Calculations on a neutral native lanthanum interstitial in GeLaPRu2 [I4mm] (25-atom simulation cell, with respect to the elemental phases) with optB86b-vdW (remark: doubtful: it includes the strain energy of another functional's geometry) yield an E_f of 6.0 eV.